Simulation summary

Ba2PdPt2 [Immm, #71]
functional: r2SCAN
imaginary part of the interband dielectric function at 0.5 eV: 41
imaginary part of the interband dielectric function at 0.75 eV: 34
imaginary part of the interband dielectric function at 1 eV: 27
imaginary part of the interband dielectric function at 1.25 eV: 17
imaginary part of the interband dielectric function at 1.5 eV: 14
imaginary part of the interband dielectric function at 2 eV: 11